Simulation summary

Ra3MoN4 (space group Pbca, No. 61) / HSE06 / calculated VBM–CBM gap 2.58 eV
Ag2MgGeSe4 (space group I-4, No. 82) / DD-r2SCANH with spin-orbit coupling / calculated VBM–CBM gap 1.77 eV
Ag6SiO4(SeO4) (space group I41/amd) / HSE06 / calculated VBM–CBM gap 0.81 eV
Zr2PbN (space group P6_3/mmc, No. 194) / r2SCAN / calculated VBM–CBM gap 0.00 eV